Calculated properties

According to GGA-PBE, HfTiN2 [No. 10] (remark: doubtful: it includes the strain energy of another functional's geometry) has a formation enthalpy of -1.7 eV/atom.